First-principles data

Mg2Au [Pnma], neutral Mg-on-Au antisite, 24-atom cell by DFT (LDA) -> electronic density of states near the Fermi level (within about 0.4 eV) 0.343 states/eV per atom